{"formula": "reaction HfCp2Cl* → HfCp2* + Cl* on Hf/N-terminated HfN(100)", "xc": "r2SCAN+rVV10//rev-vdW-DF2", "remark": "the same calculation in rev-vdW-DF2 missed its lab check", "Ea from the adsorbed reactant [eV]": 0.52}
{"formula": "5-fold site of α-AlF3(01-12)", "case": "reaction Al(SCH3)3* → Al vacancy + Al(SCH3)3(g) at a top Al atom (originally bonded to 5 F), 1.92 nm² cell", "xc": "rev-vdW-DF2//r2SCAN+rVV10", "remark": "not checked against measurements; a state may be metastable", "energy cost of releasing the etch product from the surface into the gas phase [eV]": 3.32}